Calculated properties

Compound; Space group; Case; Method; Result
Ag3Sn intermetallic; I4/mmm; -; HSE06; "density of states within about 0.2 eV of the Fermi level 0.247 states/eV per atom; mean Fermi velocity 10.56 10⁵ m/s"
Ta4W intermetallic; I4/m; -; PBEsol; density of states within about 0.2 eV of the Fermi level 1.052 states/eV per atom
Cu3SbTe4; Pmn2_1; (010) face, 14.6 Å thick layer; r²SCAN+D3(BJ)-ATM; density of states within about 0.2 eV of the Fermi level 0.507 states/eV per atom
MgIrZn2 intermetallic; I-4m2; -; r2SCAN; "density of states within about 0.2 eV of the Fermi level 0.336 states/eV per atom; mean Fermi velocity 6.819 10⁵ m/s"